r2SCAN gives an O atom (bonded to 2 In and 1 Ga at 1.83 to 2.13 Å) in low-density a-InGaZnO4 (ρ = 5.24 g/cm³) (undefected host, quenched structure no. 4) (remark: such values missed their lab check; a learned potential made the glass) a C_Q(¹⁷O) of 5.14 MHz and a quadrupolar asymmetry parameter ηQ of 0.61.